## Ni$_{3}$Ir in P4/mmm, tetragonal, (110) surface, 9.2-Å-thick slab
r²SCAN+rVV10 results
density of states within about 0.2 eV of the Fermi level: 1.206 states/eV per atom
spin polarisation near the Fermi level: -50.55 %
largest spin moment on one atom: 1.159 μB

## BiLu$_{3}$O$_{3}$ in C2/m, monoclinic, Sb$_{\mathrm{Bi}}$ defect, 1 out of 4
HISS+SOC results
computed widest gap near the Fermi level: 0.728 eV
computed gap between filled and empty levels: 0.728 eV

## Au$_{3}$Pd$_{3}$Mg in P6$_{3}$/m, hexagonal, (10$\bar{1}$0) surface, 12.8-Å-thick slab
DFT (PBEsol) results
work function: 4.9 eV

## BiBa$_{2}$I in R$\bar{3}$m, rhombohedral
r²SCAN+SOC results
computed widest gap near the Fermi level: 0.761 eV
computed gap between filled and empty levels: 0.761 eV

## SiN2 in Pa-3, Mo substituting for Si, 1 in 16
hybrid DFT (HSE06) results
computed widest gap near the Fermi level: 2.774 eV
computed gap between filled and empty levels: 1.910 eV
net spin moment of the cell: 2 μB
largest spin moment on one atom: 1.270 μB

## ScZr3In3 in P63/m
DFT (PBEsol) results
remark: without LO-TO splitting
top optical phonon: 200 cm⁻¹

## Sr$_{6}$AsP$_{2}$At$_{3}$ in C2/m, monoclinic
hybrid DFT (HSE06) results
volume: 36 Å³ per atom

## In2CrAlO6 in R3
PBEsol+DMFT results
largest lasting moment of a d shell in the paramagnet: 2.928 μB
largest instantaneous moment of a d shell: 3.061 μB

## Bi2S3 in P-1, neutral S vacancy (5-fold site), 30-atom cell, S-rich
hybrid DFT (HSE06) results
remark: doubtful: it includes the strain energy of another functional's geometry
defect formation energy: 1.9 eV

## Pt$_{2}$La$_{3}$Ca in Pmc2$_{1}$, orthorhombic, V$_{\mathrm{La}}^{×}$ defect (site 1 of 3), 24-atom simulation cell
HISS results
density of states within about 0.4 eV of the Fermi level: 0.715 states/eV per atom

## LaPtPdGa2 in P4/nmm
DFT (PBEsol) results
energy of formation: -0.9 eV per atom

## BiCu$_{2}$Sc$_{2}$ in P4/mbm, tetragonal, V$_{\mathrm{Sc}}^{×}$ defect, 30-atom simulation cell
hybrid DFT (HSE06) results
density of states within about 0.4 eV of the Fermi level: 0.441 states/eV per atom

## WFr$_{2}$OCl$_{5}$ in I4mm, tetragonal
DFT (PBEsol) results
energy of formation: -1.6 eV per atom

## HgCu$_{2}$SiSTe$_{3}$ in Cm, monoclinic, Bi$_{\mathrm{Hg}}$ defect, 1 out of 4
DFT (PBEsol) results
remark: doubtful
substitution energy: 0.8 eV

## Al$_{4}$In$_{2}$AsPSb$_{4}$ in Cm, monoclinic
AM05 results
remark: doubtful: it includes the strain energy of another functional's geometry
energy of formation: -0.1 eV per atom

## AlCoHf in P31m, trigonal, Hf$_{\mathrm{Co}}^{×}$ defect (9-fold site), 27-atom simulation cell
HSE03 results
density of states within about 0.4 eV of the Fermi level: 0.490 states/eV per atom

## In$_{4}$Ca$_{3}$Ge$_{2}$ in P31m, trigonal, V$_{\mathrm{In}}^{×}$ defect (12-fold site), 27-atom simulation cell
DFT (r2SCAN) results
mean outward shift of the defect site's first shell of neighbours: -0.055 Å
largest shift of a host atom: 0.291 Å

## Y6Ge2Se3S in P-1, neutral Se vacancy (site 2 of 2), 36-atom cell
DFT (r2SCAN) results
density of states within about 0.4 eV of the Fermi level: 0.301 states/eV per atom

## ScAsS in P4/nmm, (100) surface, 7.3 Å film
DFT-LDA results
ionization potential: 5.2 eV

## Ge$_{3}$S$_{2}$I$_{2}$ in C2/m, monoclinic, isolated sheet, 2L
r²SCAN+rVV10 results
ionization potential: 5.3 eV

## AgCa$_{2}$O$_{6}$I in R3, rhombohedral
DFT (PBEsol) results
lattice constant a: 5.729 Å
lattice constant c: 15.17 Å

## Ti2Ta2C3 in C2/m
DFT (PBEsol) results
bulk modulus: 236 GPa

## Sn$_{2}$InAg in P4/mmm, tetragonal, (110) surface, 7.0-Å-thick slab
DFT (PBEsol) results
computed band gap: 0.0 eV

## In$_{5}$PAs$_{4}$ in I4/mmm, tetragonal, (001) surface, 14.0-Å-thick slab
DFT (PBEsol) results
work function: 4.6 eV

## Au4In7Bi in P-43m, Zn substituting for In (site 1 of 3), 1 in 14
SG4 results
density of states within about 0.4 eV of the Fermi level: 0.338 states/eV per atom

## AlIn$_{2}$N$_{2}$P in Imm2, orthorhombic
mBEEF results
remark: doubtful: it includes the strain energy of another functional's geometry
energy of formation: 0.1 eV per atom

## PtRh in I4$_{1}$/amd, tetragonal, (110) surface, 5.4-Å-thick slab
DFT (r2SCAN) results
density of states within about 0.2 eV of the Fermi level: 1.952 states/eV per atom

## YLuW2N6 in C2/c
AM05 results
remark: doubtful: it includes the strain energy of another functional's geometry
energy of mixing from YWN3 and LuWN3 in the C2/c structure: 9.783 meV/atom

## SnTa$_{4}$C$_{2}$P in P$\bar{6}$m2, hexagonal, (11$\bar{2}$0) surface, 6.5-Å-thick slab
r²SCAN+SOC results
work function: 4.3 eV

## NiCo$_{2}$Y$_{3}$ in P4/mmm, tetragonal
PET-OMat-S (machine-learned potential) results
lowest optical phonon at the zone centre (negative if imaginary): 67.39 cm⁻¹

## Ga$_{4}$Mn$_{5}$V in P4/mmm, tetragonal, (110) surface, 8.0-Å-thick slab
DFT-LDA results
remark: doubtful: it includes the strain energy of another functional's geometry
surface energy: 2.2 J/m²

## Mn$_{3}$Sb, (111) slab, ca. 9 Å thick
PBEsol+SOC results
density of states within about 0.2 eV of the Fermi level: 1.049 states/eV per atom
largest spin moment on one atom: 2.470 μB
largest orbital moment on one atom, in size: 0.026 μB